| Formula | System | Functional | Combined contribution of all chlorine atoms to the net spin magnetisation [electrons] | Combined contribution of all hydrogen atoms to the net spin magnetisation [electrons] | Combined contribution of all oxygen atoms to the net spin magnetisation [electrons] | Combined contribution of all zirconium atoms to the net spin magnetisation [electrons] |
|---|---|---|---|---|---|---|
| monoclinic zirconia | (H$_{i}$–Cl$_{O}$) defect complex, charge -1, spin 1/2, on the O site with 3 Zr at a mean 2.09 Å, about C1 symmetry | DD-PBE0 on HSE06 geometries | 0.02 | 0.01 | 0.26 | 0.71 |